DFT results

YIn2AlN4 [I-4] by AM05 (remark: doubtful) => hole mass (harmonic mean over directions) 2.169 m_e
NaLi2P [Fm-3m, no. 225] by AM05 => hole mass (harmonic mean over directions) 0.361 m_e
NaScCdH6 [P-6, no. 174] by BLYP => hole mass (harmonic mean over directions) 2.411 m_e
CaMnS2O8 [C2/m, no. 12] by LDA (remark: doubtful) => hole mass (harmonic mean over directions) 3.401 m_e
scandium oxysulfide [Immm, no. 71] by OFR2 => hole mass (harmonic mean over directions) 1.655 m_e
BaSrCd2F8 [Cm] by PBEsol => hole mass (harmonic mean over directions) 2.771 m_e, highest zone-centre vibration of the computed cell 447.8 cm⁻¹
Ca2AsF [Pmmn, no. 59] by r²SCAN+D4 => hole mass (harmonic mean over directions) 0.363 m_e, highest zone-centre vibration of the computed cell 333.1 cm⁻¹
Te3SeO8 [C2, no. 5] by r²SCAN+D3(BJ)-ATM => hole mass (harmonic mean over directions) 2.430 m_e
In2Si2S3O3 [P1, no. 1] by optB88-vdW => hole mass (harmonic mean over directions) 1.072 m_e
MgZn2Se3 [Cm, no. 8] by HSE06 => hole mass (harmonic mean over directions) 0.383 m_e, energy of mixing from MgSe and ZnSe in the R3m structure 10.63 meV/atom
NaCuMgSnSe4 [I-4, no. 82] by r2SCAN => hole mass (harmonic mean over directions) 0.595 m_e
MnGe2I6 [C2/m] by r²SCAN+rVV10 (remark: doubtful) => hole mass (harmonic mean over directions) 1.065 m_e
SrAl2Ga2S7 [P-1, no. 2] by r²SCAN+rVV10 (remark: doubtful) => hole mass (harmonic mean over directions) 1.088 m_e
YAgSe2 [C2/m] by r2SCAN => hole mass (harmonic mean over directions) 0.396 m_e, highest zone-centre vibration of the computed cell 203.6 cm⁻¹
PbMg3SeTe3 [Pmm2, no. 25] by LDA => hole mass (harmonic mean over directions) 0.712 m_e
BaSrSn [P4/nmm, no. 129] by PBEsol => hole mass (harmonic mean over directions) 0.209 m_e
Zn2CdTe3 [Cmc21, no. 36] by r²SCAN+D3(BJ)-ATM => hole mass (harmonic mean over directions) 0.271 m_e
HgZn2S3 [C2, no. 5] by TASK => hole mass (harmonic mean over directions) 0.600 m_e
In2AlGaS2Se2 [Pm] by rev-vdW-DF2 => hole mass (harmonic mean over directions) 0.259 m_e
Pb5ZnS3Se3 [R3, no. 146] by r2SCAN => hole mass (harmonic mean over directions) 0.731 m_e
Ra2LuBiO6 [Fm-3m] by PBEsol (remark: doubtful) => hole mass (harmonic mean over directions) 1.060 m_e
RbInAsH [P3m1, no. 156] by HSE06 (remark: doubtful) => hole mass (harmonic mean over directions) 0.206 m_e
B7NAs6 [I-4m2, no. 119] by PBEsol (remark: doubtful: the gap is so narrow that the bands may be inverted) => hole mass (harmonic mean over directions) 0.266 m_e
RbN3 [R-3m] by mBEEF (remark: doubtful) => hole mass (harmonic mean over directions) 2.549 m_e